Computed values

Task: estimate the RPBE result for the (111) surface plane of Fe3 Ir13 in Amm2.
Answer: adsorption energy of H by RPBE -0.44 eV, adsorption energy of O by RPBE 0.13 eV and adsorption energy of H less that of O by RPBE -0.57 eV

Q: What does RPBE give for the (0001) surface plane of Hf2 Se2 Si1 in R-3m?
A: The adsorption energy of H by RPBE is 1.02 eV.